Calculated properties

* Rb3 Se8 Sn1 Y3 (R-3m, No. 166): r²SCAN+rVV10 average Rb Bader charge 0.80 e, average Y Bader charge 1.98 e, average Sn Bader charge 1.40 e, average Se Bader charge -1.22 e
* Ca4Cu5Si3 (Cm): r2SCAN average Ca Bader charge 1.35 e, average Cu Bader charge -0.59 e, average Si Bader charge -0.82 e
* Na2UPu2Se6 (C2/m): r²SCAN+rVV10 average Na Bader charge 0.86 e, average U Bader charge 1.98 e, average Pu Bader charge 1.72 e, average Se Bader charge -1.19 e
* Hf6ZnGa2 (P-62m): r2SCAN average Hf Bader charge 0.82 e, average Zn Bader charge -1.75 e, average Ga Bader charge -1.58 e
* AuIrF6 (P-1): r²SCAN+rVV10 average Au Bader charge 1.20 e, average Ir Bader charge 2.23 e, average F Bader charge -0.57 e
* Mg1 Pt1 Ti1 Zn1 (F-43m, No. 216): r2SCAN average Mg Bader charge 1.55 e, average Ti Bader charge 1.25 e, average Pt Bader charge -2.53 e, average Zn Bader charge -0.27 e
* Cu4ZnIn (F-43m): r2SCAN average Cu Bader charge -0.19 e, average Zn Bader charge 0.31 e, average In Bader charge 0.46 e
* C11H11N5O5 (P-1, No. 2): r²SCAN+rVV10 average C Bader charge 0.55 e, average H Bader charge 0.34 e, average O Bader charge -0.95 e, average N Bader charge -0.99 e